First-principles data

We ran r²SCAN on tetragonal Ta8Ru3Zn (#123) (at 8 GPa) and found that its unit-cell parameter a is 3.180 Å, its unit-cell parameter c is 18.94 Å, its density is 15.74 g/cc, its average nearest-neighbor distance is 2.724 Å, its smallest first-neighbour distance of tantalum is 2.689 Å and its maximum first-shell Ta–neighbour separation r_max is 3.229 Å.
When rhombohedral KRuBi2O6 (#146) (-3.6% biaxial strain in the (0001) plane, other dimensions held) is calculated with GGA-PBEsol, the average nearest-neighbor distance is 2.052 Å, the smallest first-neighbour distance of bismuth is 2.171 Å and the maximum first-shell Bi–neighbour separation r_max is 2.413 Å.
We ran GGA-PBEsol on HfSb (P4/nmm) and found that its density of states within about 0.2 eV of the Fermi energy is 0.567 states/eV per atom, its mean carrier speed at the Fermi energy is 5.167 10⁵ m/s and its relative total energy (P63/mmc phase taken as zero) is -35.83 meV/atom.
We ran MACE-MPA-0 (machine-learned potential) on SrV10O15 (Cmce) (+3% uniaxial strain along [010]) and found that its lowest Γ-point phonon frequency excluding acoustic modes (imaginary reported as negative) is -200.9 cm^-1.
When cubic NbRuCoTi (#216) is calculated with MS-PBEl (remark: not the ground state), the heat of formation is -0.4 eV atom⁻¹.
We ran GGA-PBEsol on orthorhombic Fe5Ge2Si (#69) (remark: not the ground state) and found that its magnetization M is 0.0 μ_B/atom.
When monoclinic Mn3Fe4Co (#10) (at 20 GPa) is calculated with MACE-MPA-0 (machine-learned potential), the cell volume per atom is 10 A^3/atom.
When cubic ScNiZnAl (#216) is calculated with HSE, the theoretical energy gap is 0.0 eV.
When trigonal CoPd2CuSn4 (#156) is calculated with HSE, the theoretical energy gap is 0.0 eV.
We ran SCAN on Ga2TeSe2 (P1) and found that its theoretical lowest direct bandgap is 1.484 eV.
We ran DFT-LDA on Ga6As5Sb (Pm) and found that its theoretical energy gap is 0.0 eV.
We ran DFT-LDA on rhombohedral SrMgPt4Sn2 (#166) and found that its density of states within about 0.2 eV of the Fermi energy is 0.356 states/eV per atom.
We ran PBEsol+DMFT on orthorhombic BaCuO2 (#65) (-0.8% uniaxial strain along [010]) and found that its largest lasting magnetic moment of any d shell in the paramagnetic regime is 0.786 μ_B and its maximum instantaneous local moment of a d shell is 0.918 μ_B.
When rhombohedral Ca2OsBiO6 (#148) (-2% biaxial strain in the (0001) plane) is calculated with HSE, the maximum atom-resolved spin moment is 2.246 μ_B, the median ħω of optical transitions is 6.857 eV, the strain energy per atom is 10.81 meV/atom and the ⟨σ_∥⟩ (tension positive) is -6.106 GPa.
We ran v2-sregTM on Co2NiCu5 (C2/m) and found that its density of states within about 0.2 eV of the Fermi energy is 0.661 states/eV per atom, its spin polarisation of the electronic states near the Fermi level is -52.20 % and its maximum atom-resolved spin moment is 1.774 μ_B.
When Ti5SSe8Te (P3m1) is calculated with r²SCAN+D3(BJ), the heat of formation is -1.3 eV atom⁻¹.